Formula, Space group, Functional, Remark, Enthalpy of formation [eV per atom], lab value
AgSn2, Fm-3m, RPA@r²SCAN, -, 0.12, -
Ca1 Ni3, R-3m, DFT (r2SCAN), -, -0.03, -
Sn1 Zn3, R-3m, DFT (r2SCAN), -, 0.20, -
Mg1 N2 Ti1, R-3m, MS1, -, -1.43, -
Pd1 Si3 Ti4, P4/mmm, r²SCAN+SOC, -, -0.60, -
Cr1 Mg1 O4, Cmcm, DFT (r2SCAN), -, -2.28, Cr1 Mg1 O4 (phase not stated): formation enthalpy -318.3 kcal/mol
KRbAl2S4, Pm, r²SCAN+D3(BJ), doubtful: it relaxed to a cell whose proportions differ from the given one's by over 8%, -1.53, -
ordered K0.5Na0.5C, Pmmn, DFT (r2SCAN), -, 0.05, -
Tl2SnTe, I-42d, DFT (LDA), doubtful: it includes the strain energy of another functional's geometry, 0.09, -
Se1 Sn2 Te3 Zn2, R3m, DFT (LDA), doubtful: it includes the strain energy of another functional's geometry, -0.17, -
Al5 Cu4 Ni1, P4/mmm, MS-PBEl, doubtful: it includes the strain energy of another functional's geometry, -0.33, -
Ge1 O4 Sr2, I4/mmm, DFT-PBEsol, -, -2.54, -
Co2 Ge2 Sn1, P-3m1, SCAN, -, 0.02, -
Ca1 Mg1 Mo1 O6 Sr1, F-43m, DFT (LDA), -, -3.09, -
Cu2 Sb1, Fm-3m, r²SCAN+D3(BJ)-ATM, -, 0.16, Cu2 Sb1 (P4/nmm): formation enthalpy -12.6 kJ/mol (298 K)
Al6 Ta1 Ti4 W1, C2/m, AM05, -, -0.31, -
Pb2TeBrCl, C2/m, rVV10, -, -0.89, -
LuTi2AlGa3, Fmm2, OFR2, -, -0.52, -
As1 Rh1 Sr1, P6_3/mmc, rSCAN, -, -0.91, -
Bi1 Sb3 Sc4 Se4, I4mm, optB88-vdW, doubtful: it includes the strain energy of another functional's geometry, -1.11, -
Hg3 S4 Sn1, P-43m, TM, -, -0.10, -
Zr3Pd2Zn, P4mm, DFT-PBEsol, -, -0.51, -
Ag1 Al1 Hg2 Te4, I-42m, PET-OMAD-S (machine-learned potential), -, -0.21, -
MgZr2Rh, P4mm, WC, doubtful: it includes the strain energy of another functional's geometry, -0.40, -
AgIn2Sn, Cm, DFT (LDA), doubtful: it includes the strain energy of another functional's geometry, 0.05, -
P1 Y1 Zn1, P-6m2, optPBE-vdW, -, -0.82, -
F6 Li2 Sn1, P-31m, r²SCAN+D3(BJ)-ATM, -, -3.02, -
kesterite Cu2ZnGeTe4, -, LAK, doubtful: it includes the strain energy of another functional's geometry, -0.26, -
AgCuTlInS4, I-4, WC, doubtful: it includes the strain energy of another functional's geometry, -0.33, -
Mo2 N1 Ta1, C2/m, DFT (LDA), doubtful: it includes the strain energy of another functional's geometry, -0.56, -
CuYGe, P63mc, AM05, -, -0.73, -
Cu1 Y4 Zn1, P4/mmm, DFT-PBEsol, -, -0.17, -